Q: What does PET-OMAD-S (machine-learned potential) give for Ta₃W₂ (Fmmm)?
A: The formation energy is 0.0 eV/atom.

Q: What does AM05 give for W₆TaTi (Pmmm) (remark: doubtful: it includes the strain energy of another functional's geometry)?
A: The formation energy is -0.1 eV/atom.

Task: estimate the PBEsol+D3 result for AlInO₃ (R3) (remark: doubtful: it includes the strain energy of another functional's geometry).
Answer: formation energy -2.4 eV/atom

Task: estimate the r2SCAN result for Ba2BiTaO6 (P21/c).
Answer: formation energy -2.7 eV/atom

Task: estimate the PET-OMat-S+D3(BJ) (machine-learned potential) result for GaB₃N₂P₂ (Imm2).
Answer: formation energy -0.1 eV/atom

Q: What does SevenNet-l3i5 (machine-learned potential) give for SiSn (Pmma)?
A: The formation energy is 0.1 eV/atom.

Task: estimate the AM05 result for ZnGeN₂ (R3m).
Answer: formation energy -0.2 eV/atom

Q: What does PBE give for SnCd₄GeSi₂N₈ (P1) (remark: doubtful: it includes the strain energy of another functional's geometry)?
A: The formation energy is -0.1 eV/atom.